Q: What does r2SCAN give for Cr₄GaS₈Zn in I4̄m2?
A: The lattice constant a is 7.078 Å and the c-axis lattice parameter is 10.01 Å.

Task: estimate the PBEsol result for a neutral nitrogen self-interstitial (Nᵢ) in N₂Y₃ in R3̄m (simulation box of 35 atoms).
Answer: near-Fermi-level density of states (DOS, window half-width ≈ 0.4 eV) 0.522 states/eV per atom

Task: estimate the BEEF-vdW result for a substitutional indium impurity at the gallium site (In_{Ga}) (site 1 of 4) in AgGa₁₀La₂ in C2/m (substitution level 1/40) (remark: doubtful: it includes the strain energy of another functional's geometry).
Answer: substitution energy E_sub 0.4 eV

Task: estimate the PBEsol+DMFT result for pyroxene-type FeGeO₃.
Answer: calculated energy band gap 1.6 eV

Task: estimate the r2SCAN+D3(BJ) result for a free-standing 2D crystal of ordered Hf₀.₅Zr₀.₅STe in P2/m (1-layer-thick film).
Answer: cleavage energy 0.3 J m-2

Task: estimate the r2SCAN result for a neutral aluminum-on-carbon antisite defect (Al_{C}) in AlCNNb in P3m1 (simulation box of 36 atoms).
Answer: near-Fermi-level density of states (DOS, window half-width ≈ 0.4 eV) 0.371 states/eV per atom

Task: estimate the PET-OMat-S (machine-learned potential) result for CuSe₃SrY in P2₁/m.
Answer: cell volume per atom 26 Å³/atom

Task: estimate the HSE06 result for Ag substituting for Au in BaScAuS3 in Cmcm (1 in 6).
Answer: calculated largest E_g near the Fermi energy 2.227 eV and calculated energy of the lowest unoccupied state relative to the highest occupied state 2.227 eV

Task: estimate the PBEsol result for AgCu₆Ni in Pm.
Answer: near-Fermi-level density of states (DOS, window half-width ≈ 0.4 eV) 0.444 states/eV per atom

Q: What does r2SCAN+D3(BJ) give for a (010) slab of BaS₃Sn in Pnma (7.9-Å-thick slab)?
A: The conduction band minimum below the vacuum level is 4.0 eV.

Q: What does HSE06 give for a neutral hafnium-on-titanium antisite defect (Hf_{Ti}) (site 2 of 3) in HfN₆Ti₅ in P4/mmm (simulation box of 48 atoms)?
A: The near-Fermi-level density of states (DOS, window half-width ≈ 0.4 eV) is 0.323 states/eV per atom.

Q: What does MS0 give for Bi substituting for Se (site 2 of 4) in a sheet of WMo2Se4Te2 (1 in 12) (remark: doubtful)?
A: The conduction band minimum below the vacuum level is 5.2 eV.

Q: What does LDA give for the (001) surface of TiVGe in I4/mmm (6.9 Å film)?
A: The work function φ is 3.8 eV.

Task: estimate the HSE06 result for a (001) slab of Ag₂RaSe₄Si in I222 (12.5-Å-thick slab).
Answer: calculated energy band gap 1.9 eV

Q: What does PBEsol give for a (010) slab of FrPbSb in C2/m (9.2-Å-thick slab)?
A: The near-Fermi-level density of states (DOS, window half-width ≈ 0.2 eV) is 0.192 states/eV per atom.

Task: estimate the SevenNet-l3i5 (machine-learned potential) result for a neutral Cl vacancy (site 1 of 3) in La4CoCl5 in C2/m (30-atom cell, from the pure elements).
Answer: energy of formation 3.5 eV

Task: estimate the HSE06 result for a substitutional manganese impurity at the scandium site (Mn_{Sc}) (site 2 of 2) in Ba₃O₉Sc₄ in R3̄m (substitution level 1/12).
Answer: calculated largest E_g near the Fermi energy 3.018 eV, calculated energy of the lowest unoccupied state relative to the highest occupied state 3.018 eV, total spin moment m_s of the cell 4 Bohr magnetons and highest spin moment of any atom 3.500 Bohr magnetons

Task: estimate the HSE06 result for a substitutional silicon impurity at the carbon site (Si_{C}) (next to 6 Ti) in CGaHfTi in P3̄m1 (substitution level 1/8).
Answer: near-Fermi-level density of states (DOS, window half-width ≈ 0.4 eV) 0.288 states/eV per atom

Q: What does PBEsol give for Al substituting for Ni in Ta5Ni4P4 in P-1 (1 in 8)?
A: The near-Fermi-level density of states (DOS, window half-width ≈ 0.4 eV) is 0.367 states/eV per atom.

Task: estimate the r2SCAN result for NSi₃Ta₅ in P6₃/mcm.
Answer: near-Fermi-level density of states (DOS, window half-width ≈ 0.4 eV) 0.345 states/eV per atom

Q: What does r2SCAN+rVV10 give for a substitutional aluminum impurity at the vanadium site (Al_{V}) in InO₄V in Cmcm (substitution level 1/6)?
A: The calculated energy of the lowest unoccupied state relative to the highest occupied state is 1.219 eV.

Q: What does PBEsol give for a (112̄0) slab of CN₃Nb₃W in P3m1 (7.3-Å-thick slab)?
A: The calculated energy band gap is 0.0 eV.

Q: What does PET-OMat-S (machine-learned potential) give for a substitutional molybdenum impurity at the niobium site (Mo_{Nb}) (next to 12 Co, 1 Nb and 3 Pt) in Co₈Nb₃Pt in P3m1 (substitution level 1/9) (remark: not the ground state)?
A: The substitution energy E_sub is 0.9 eV.

Q: What does r2SCAN give for a neutral H interstitial in LaPdGa in P-6m2 (36-atom cell)?
A: The near-Fermi-level density of states (DOS, window half-width ≈ 0.4 eV) is 0.692 states/eV per atom.